r²SCAN+U gives Cu3Co3Te2O12 in I213, #199 a principal component of the electric field gradient at the copper site of -18.6 ×10²¹ V/m², an asymmetry parameter of the electric field gradient at Cu of 0.07, an absolute value of eQV_zz/h at the copper nucleus of 99.1 MHz, a highest-frequency Cu NQR line of 49.6 MHz, a principal component of the electric field gradient at the cobalt site of 11.2 ×10²¹ V/m² and an asymmetry parameter of the electric field gradient at Co of 0.31.